Computed values

Task: estimate the DFT-r2SCAN result for an In atom (bonded to 4 O and 1 H; to 5 O without the defect; 1.97 Å from the defect) at an O vacancy holding one H (charge +1; as H on metal; the missing O was bonded to 2 In and 1 Ga; nearest metals Ga at 1.7 Å, In at 2.0 Å, In at 2.4 Å, Ga at 3.3 Å and Zn at 3.8 Å) in reduced-density amorphous InGaZnO4 (ρ = 4.75 g cm⁻³) (remark: such values missed their lab check, which had only other elements; a learned potential made the glass).
Answer: C_Q (e²qQ/h) of ¹¹⁵In -94 MHz and EFG asymmetry parameter η 0.67